First-principles data

MgSnN2 (P3m1), -2% biaxial strain in the (0001) plane / MACE-MPA-0+D3(BJ) (machine-learned potential) / lowest zone-center optical phonon frequency (negative if imaginary): 114.1 1/cm
La2Co2GaAs (Imm2) / SevenNet-0 (machine-learned potential) (remark: doubtful: it relaxed to a cell whose proportions differ from the given one's by over 8%) / lowest zone-center optical phonon frequency (negative if imaginary): 35.10 1/cm
TlFe₂Li (#194) / SevenNet-l3i5 (machine-learned potential) / lowest zone-center optical phonon frequency (negative if imaginary): 21.58 1/cm
LaGa3 (Pm-3m) / DFT-PBEsol / lowest zone-center optical phonon frequency (negative if imaginary): 56.99 1/cm
trigonal Te (#152) / DFT-r2SCAN (remark: doubtful: it relaxed to a cell whose proportions differ from the given one's by over 8%) / lowest zone-center optical phonon frequency (negative if imaginary): 82.40 1/cm
CuRu₇ (#123) / GFN1-xTB (tight binding) (remark: doubtful: it relaxed to a cell whose proportions differ from the given one's by over 8%) / lowest zone-center optical phonon frequency (negative if imaginary): -166.0 1/cm
HgAs₂O₆ (#162) / PBE+D4 / lowest zone-center optical phonon frequency (negative if imaginary): 100.2 1/cm
SiGe (Pmma), -3% biaxial strain in the (010) plane / DFT-PBEsol / lowest zone-center optical phonon frequency (negative if imaginary): 85.86 1/cm
PbSnNa₂I₆ (#123), at 1.5 GPa / PET-OMAD-S (machine-learned potential) / lowest zone-center optical phonon frequency (negative if imaginary): -84.67 1/cm
CsLiMoSe4 (F-43m) / RPBE / lowest zone-center optical phonon frequency (negative if imaginary): -38.01 1/cm
Ni₂SO (#123) / DFT-PBE (remark: doubtful) / lowest zone-center optical phonon frequency (negative if imaginary): -70.57 1/cm
NbTaN₂ (#156) / SevenNet-0 (machine-learned potential) / lowest zone-center optical phonon frequency (negative if imaginary): 66.20 1/cm
AlInSb₂ (#115), +0.8% uniaxial strain along [001] / DFT-r2SCAN / lowest zone-center optical phonon frequency (negative if imaginary): 53.82 1/cm
GaK₂BO₄ (#216) / PET-OMAD-S (machine-learned potential) / lowest zone-center optical phonon frequency (negative if imaginary): -206.2 1/cm
sulvanite-type Cu3VTe4 (P-43m) / WC / lowest zone-center optical phonon frequency (negative if imaginary): 49.63 1/cm
Mg₈S₄Se₃Te (#156) / MACE-MPA-0 (machine-learned potential) / lowest zone-center optical phonon frequency (negative if imaginary): 23.07 1/cm
In₃PAs₂ (#44) / DFT-PBEsol / lowest zone-center optical phonon frequency (negative if imaginary): 48.55 1/cm
GaInPAs (#25) / SevenNet-l3i5+D3(BJ) (machine-learned potential) / lowest zone-center optical phonon frequency (negative if imaginary): 77.29 1/cm
ZnCdO₂ (#123) / MACE-MPA-0 (machine-learned potential) / lowest zone-center optical phonon frequency (negative if imaginary): -99.30 1/cm
WHf (#221), +2.4% biaxial strain in the (110) plane / DFT-r2SCAN / lowest zone-center optical phonon frequency (negative if imaginary): 145.7 1/cm
matlockite (PbFCl) / DFT-r2SCAN / lowest zone-center optical phonon frequency (negative if imaginary): 42.74 1/cm / average ε∞: 4.288 / zero-frequency electronic refractive index (directional average): 2.071 / double refraction (ne − no): -0.127 [measured: refractive index = 2.15 (single crystal, at 420 nm)]
hcp Au, +0.8% biaxial strain in the (11-20) plane / DFT-PBE / lowest zone-center optical phonon frequency (negative if imaginary): 33.86 1/cm
AlB2-type TaB₂, +1.5% biaxial strain in the (0001) plane / DFT-PBEsol / lowest zone-center optical phonon frequency (negative if imaginary): 397.8 1/cm
BVO₄ (#82), +1.6% uniaxial strain along [110], other dimensions held / DFT-PBEsol / lowest zone-center optical phonon frequency (negative if imaginary): 61.61 1/cm / average ε∞: 3.535 / zero-frequency electronic refractive index (directional average): 1.880